Simulation summary

| crystal | space group | theory | result |
|---|---|---|---|
| Ga₂BaSb₂ | Pnma, no. 62 | r2SCAN+rVV10 | ⟨V_Bader⟩(Ba) 28.0 Å³; ⟨V_Bader⟩(Ga) 20.4 Å³; ⟨V_Bader⟩(Sb) 38.3 Å³ |
| Pd₂YF₈ | C2/m, no. 12 | DFT (r2SCAN) | stiffness matrix element C11 90.2 GPa; stiffness matrix element C12 34.9 GPa; stiffness matrix element C13 24.5 GPa; stiffness matrix element C22 131 GPa; stiffness matrix element C23 23.6 GPa; stiffness matrix element C33 65.2 GPa |
| LiPaBr6 | C2/m | r2SCAN+rVV10 | nearest-neighbour bond length d(Pa–Br) 2.69 Å; nearest-neighbour bond length d(Li–Br) 2.70 Å |
| Ba6PdAu2 | P21/c | DFT (r2SCAN) | orbital-resolved DOS at EF for Ba 5d (eV⁻¹ per Ba atom) 0.91; orbital-resolved DOS at EF for Pd 4d (eV⁻¹ per Pd atom) 0.055; orbital-resolved DOS at EF for Au 5d (eV⁻¹ per Au atom) 0.030 |
| SnPd₂BaSe₄ | I-42m, no. 121 | r2SCAN+rVV10 | principal EFG component Vzz at the Ba site -3.13 ×10²¹ V/m²; Ba quadrupolar asymmetry parameter ηQ 0.00; magnitude of the Ba quadrupole coupling constant 17.9 MHz; maximum barium nuclear quadrupole resonance (NQR) frequency 8.93 MHz; principal EFG component Vzz at the Sn site -2.29 ×10²¹ V/m²; Sn quadrupolar asymmetry parameter ηQ 0.00 |
| RhZrY | Pmmn, no. 59 | DFT (r2SCAN) | orbital-resolved DOS at EF for Y 4d (eV⁻¹ per Y atom) 0.63; orbital-resolved DOS at EF for Zr 4d (eV⁻¹ per Zr atom) 0.85; orbital-resolved DOS at EF for Rh 4d (eV⁻¹ per Rh atom) 0.32 |
| GaIn₃Ag₄Ba₂ | P-4m2, no. 115 | DFT (r2SCAN) | bare conduction-electron plasma energy Ep 4.45 eV; smallest principal Drude plasma energy ħω_p 3.38 eV; ħω of the lowest plasmon 9.48 eV; plasmonic figure of merit −ε′/ε″ at 633 nm 0.98; absorptance averaged over the solar spectrum in the opaque limit 31 %; visible light transmission (VLT) through a 10 nm film 36 % |
| ScY₂LaP₄ | P2/m, no. 10 | DFT (r2SCAN) | stiffness matrix element C44 68.8 GPa; stiffness matrix element C55 70.2 GPa; stiffness matrix element C66 57.9 GPa; stiffness matrix element C15 -16.4 GPa; stiffness matrix element C25 16.7 GPa; stiffness matrix element C35 0.2 GPa |
| Sc₄LaTe₆ | Cmcm, no. 63 | r2SCAN+rVV10 | La 5d PDOS per atom integrated over occupied states 1.9; La 4f PDOS per atom integrated over occupied states 0.2; EF-referenced center of mass of the occupied La 4f partial DOS -2.43 eV; Sc 3d PDOS per atom integrated over occupied states 1.9; EF-referenced center of mass of the occupied Sc 3d partial DOS -2.86 eV; Te 5s PDOS per atom integrated over occupied states 1.7 |
| Fe₂MnTi | P4/mmm, no. 123 | DFT (r2SCAN) | local magnetic moment on Ti -1.00 Bohr magnetons; local magnetic moment on Mn 3.30 Bohr magnetons; local magnetic moment on Fe 2.48 Bohr magnetons |
| Rh₇Y₃Si₄ | C2/m, no. 12 | DFT (r2SCAN) | resistivity × MFP, worst axis 47.3 ×10⁻¹⁶ Ω m² |
| C₁₂H₁₀N₂NiO₄ | C2/c, no. 15 | hybrid DFT (HSE06) | calculated energy band gap 4.19 eV |
| Ba₂GeTe₄ | Ama2, no. 40 | r2SCAN+rVV10 | effective mass of electrons along the crystallographic c axis 0.29 mₑ; effective electron mass in the a direction 0.34 mₑ; effective mass of electrons along the crystallographic b axis 0.44 mₑ |
| C₁₄H₂F₁₀N₂ | P2₁/c, no. 14 | r2SCAN+rVV10 shifted to the HSE06 gap | long-wavelength refractive index 1.84; ε∞ 3.40; optical constant n at 589 nm 1.98; optical birefringence (λ → ∞) 0.483; birefringence at a wavelength of 589 nm 0.684; Abbe number Vd 6.6 |
| eta-Ni₂Nb₄C | - | DFT (r2SCAN) | average QTAIM charge of Nb 0.95 e; average QTAIM charge of Ni -0.93 e; average QTAIM charge of C -1.96 e |
| Sn₄Cu₄Gd₃ | Immm, no. 71 | DFT (r2SCAN) | interband ε2 at 3 eV 16; interband ε2 at 5 eV 9.0 |